First-principles data

Q: What does PBEsol give for an atomically thin sheet of S3Sb4Se3?
A: The ΔE_f is -0.2 eV/atom.

Q: What does r2SCAN give for Co4Fe5Ni [P4/mmm, No. 123] (remark: doubtful: it includes the strain energy of another functional's geometry)?
A: The ΔE_f is -0.2 eV/atom.

Task: estimate the PET-OMat-S (machine-learned potential) result for Ge3Sn [C2/m, No. 12].
Answer: ΔE_f 0.1 eV/atom

Q: What does PBE+D3(BJ) give for an atomically thin sheet of Hf2S2Se4Zr [Cm, No. 8] (layer count 1)?
A: The ΔE_f is -1.3 eV/atom.

Task: estimate the LDA result for an atomically thin sheet of Hf4S3Se5.
Answer: ΔE_f -1.4 eV/atom

Task: estimate the SevenNet-l3i5 (machine-learned potential) result for TiSn2O6 [C222].
Answer: ΔE_f -1.9 eV/atom

Task: estimate the PBEsol result for MgCdTiSnO6 [R3].
Answer: ΔE_f -2.2 eV/atom

Q: What does PBEsol give for K3NaO6SeTe [P3, No. 143]?
A: The ΔE_f is -1.5 eV/atom.

Q: What does LDA give for AsB12P [R3m, No. 160]?
A: The ΔE_f is -0.2 eV/atom.

Q: What does vdW-DF-cx give for an atomically thin sheet of GeSb2Zn [P-4m2, No. 115] (layer count 1) (remark: doubtful: it includes the strain energy of another functional's geometry)?
A: The ΔE_f is 0.4 eV/atom.

Q: What does PBE+D3(BJ) give for NaLi5S6 [Amm2] (remark: doubtful: it includes the strain energy of another functional's geometry)?
A: The ΔE_f is -1.0 eV/atom.

Q: What does MS2 give for Ge4STe3 [Pm-3m, No. 221]?
A: The ΔE_f is 0.0 eV/atom.

Q: What does r2SCAN give for InGaO3 [R32] (remark: doubtful: it includes the strain energy of another functional's geometry)?
A: The ΔE_f is -1.9 eV/atom.

Task: estimate the PBEsol result for AsGa2In2N3 [Fmm2, No. 42].
Answer: ΔE_f -0.1 eV/atom

Q: What does SevenNet-0 (machine-learned potential) give for MoSi6W2 [Immm, No. 71]?
A: The ΔE_f is -0.5 eV/atom.

Task: estimate the PET-OMat-S (machine-learned potential) result for MnFeCoNi [Pmm2].
Answer: ΔE_f 0.0 eV/atom

Task: estimate the PBE+D3(BJ) result for BiSbTe3 [C2/m, No. 12].
Answer: ΔE_f -0.2 eV/atom

Q: What does PBE+D3(BJ) give for an atomically thin sheet of Br6SnZn [R3, No. 146] (layer count 1)?
A: The ΔE_f is -0.9 eV/atom.

Task: estimate the PBEsol result for Hg2Te3Zn [Imm2, No. 44] (remark: doubtful: it includes the strain energy of another functional's geometry).
Answer: ΔE_f -0.2 eV/atom

Q: What does r2SCAN give for GePd3PtSi3 [Cc, No. 9]?
A: The ΔE_f is -0.5 eV/atom.

Q: What does MACE-MPA-0 (machine-learned potential) give for As3Hg4Rb [P4/mmm, No. 123] (remark: doubtful: it relaxed to a cell whose proportions differ from the given one's by over 8%)?
A: The ΔE_f is 0.0 eV/atom.

Q: What does PET-MAD-S 1.6 (machine-learned potential) give for Li3TlSe3 [Pm-3m]?
A: The ΔE_f is -0.8 eV/atom.

Task: estimate the PBEsol result for N2TiW [P-6m2, No. 187].
Answer: ΔE_f -1.2 eV/atom

Task: estimate the LDA result for Ga4Se3Te [Cm, No. 8] (remark: doubtful: it includes the strain energy of another functional's geometry).
Answer: ΔE_f -0.5 eV/atom

Task: estimate the SevenNet-l3i5 (machine-learned potential) result for CoNi [R-3m, No. 166].
Answer: ΔE_f 0.0 eV/atom

Task: estimate the PBEsol result for HfO8Sn3 [C2/m, No. 12].
Answer: ΔE_f -2.2 eV/atom

Q: What does PET-OMat-S (machine-learned potential) give for Sc2InGaAl2N6 [C2]?
A: The ΔE_f is -0.9 eV/atom.

Task: estimate the PBEsol result for an atomically thin sheet of AuCoH4O4 [P-1, No. 2] (layer count 1) (remark: doubtful: it includes the strain energy of another functional's geometry).
Answer: ΔE_f -0.8 eV/atom

Task: estimate the r2SCAN result for NbS2Se2W [Cm, No. 8] (remark: doubtful: it includes the strain energy of another functional's geometry).
Answer: ΔE_f -0.9 eV/atom

Q: What does r2SCAN give for CSi22Sn [P1, No. 1]?
A: The ΔE_f is 0.1 eV/atom.

Q: What does PBE+D3(BJ) give for Br3Cl5TaY [P1, No. 1]?
A: The ΔE_f is -1.7 eV/atom.

Task: estimate the SevenNet-0 (machine-learned potential) result for BaGa5 [P6/mmm].
Answer: ΔE_f -0.3 eV/atom